First-principles data

r²SCAN predicts that H_i near the a-HfO2/a-SiO2 interface (within amorphous HfO2, 0.1 Å off interface 1, attached to 1 O in charge state q = +1, to 1 Si in charge state q = -1) (remark: one site in one model; shallow levels aren't counted; includes a wider rearrangement of the stack) has an energetically favored charge state with the Fermi level at the top of the valence band of amorphous HfO2 of 1 e and a defect charge state with the Fermi level at the conduction band edge of amorphous HfO2 of -1 e.